First-principles data

BaZnAuGa2 (space group Imm2), on the lattice of BaMgAuGa2 / DFT (PBEsol) / electron-phonon coupling constant λ 0.690 / 300 K electron mean free path 4.614 nm
AuAs (space group Cmcm) / DFT (PBEsol) / electron-phonon coupling constant λ 0.450 / 300 K electron mean free path 8.481 nm
ZrTa₂Ge₆ (space group C222) / DFT (r2SCAN) / electron-phonon coupling constant λ 0.264 / 300 K electron mean free path 13.61 nm
VNiSi (space group C2/m), on the lattice of TaNiSi / DFT (PBEsol) / electron-phonon coupling constant λ 0.479 / 300 K electron mean free path 2.600 nm
LiPdGa2 (space group Fm-3m) / DFT (PBEsol) (remark: doubtful: two programs disagree under PBEsol) / electron-phonon coupling constant λ 0.432
MgAgPdZn (space group F-43m), on the lattice of MgRhPdZn / DFT (r2SCAN) / electron-phonon coupling constant λ 0.250 / 300 K electron mean free path 20.50 nm
ZnGaHf (space group Imma), on the lattice of HfGaAl / DFT (r2SCAN) / electron-phonon coupling constant λ 0.299 / 300 K electron mean free path 6.508 nm
Nb₄C₃N (space group Cmmm) / DFT (PBEsol) / electron-phonon coupling constant λ 0.704 / 300 K electron mean free path 4.597 nm
TaZrK₂O₆ (space group Fm3̄m) / DFT (r2SCAN) (remark: doubtful) / electron-phonon coupling constant λ 0.133 / 300 K electron mean free path 5.947 nm
LaBaSi₂ (space group Cmcm) / DFT (r2SCAN) / electron-phonon coupling constant λ 0.337 / 300 K electron mean free path 4.185 nm
Nb2CSi (space group Imm2) / DFT (r2SCAN) (remark: doubtful: the cells may differ in a second way, such as a distortion that only some of them made, so their differences needn't come from the stated change) / electron-phonon coupling constant λ 0.216 / 300 K electron mean free path 7.426 nm
GaSc₂Mg (space group Fm3̄m) / DFT (r2SCAN) / electron-phonon coupling constant λ 0.191 / 300 K electron mean free path 7.155 nm
MoW₃C₄ (space group Pmm2) / DFT (r2SCAN) / electron-phonon coupling constant λ 0.165 / 300 K electron mean free path 23.12 nm
AlTi₅ (space group Cmmm) / DFT (PBEsol) (remark: doubtful) / electron-phonon coupling constant λ 0.812 / 300 K electron mean free path 1.435 nm
W₂Ta (space group Cmmm) / DFT (r2SCAN) / electron-phonon coupling constant λ 0.185 / 300 K electron mean free path 23.33 nm
PtNiSi (space group P3m1), +3.6% uniaxial strain along [1-100] / DFT (r2SCAN) / electron-phonon coupling constant λ 0.262 / 300 K electron mean free path 11.36 nm